Calculated properties

Q: What does r2SCAN meta-GGA give for CoNiCuAl2 (P3m1, trigonal) (+3% shear strain between [0001] and [1-100])?
A: The DOS near E_F (about ±0.2 eV) is 0.540 states/eV per atom, the E(ε) − E(0) is 1.899 meV/atom and the stress in shear is 1.576 GPa.

Task: estimate the mTASK result for Mg2CdHg4Se7 (R3m, rhombohedral).
Answer: electron effective mass m* 0.09 m0